Computed values

- tetragonal Y3AgGa2 (P4/mmm): DFT-r2SCAN electrons per atom (filled shells, Y 4d) 2.1, band centre from the Fermi level (filled shells, Y 4d) -2.09 eV, electrons per atom (filled shells, Ag 4d) 9.7, band centre from the Fermi level (filled shells, Ag 4d) -5.19 eV, electrons per atom (filled shells, Ga 4s) 1.2, band centre from the Fermi level (filled shells, Ga 4s) -6.39 eV
- orthorhombic CH4AgClN2S (Pbca): r²SCAN+rVV10 shifted to the HSE06 gap refractive index at 589 nm (along a) 1.85, refractive index at 589 nm (along b) 2.06, refractive index at 589 nm (along c) 2.04